DFT results

## the gas-phase ligand exchange SiH(CH3)3 + SiH4 → SiH2(CH3)2 + SiH3CH3
ωB97X-D3(BJ) results
length of the first reactant's silicon–carbon bond undergoing reaction: 1.87 Å
Mayer bond index for the Si-C bond that reacts in the first reactant: 1.11
Hirshfeld atomic charge on silicon in reactant 1: 0.36 e
second reactant's reacting Si–H bond length: 1.48 Å
Mayer bond order (MBO) of the reactive Si–H bond in the second reactant: 0.96
q(Si) (Hirshfeld, second reactant): 0.29 e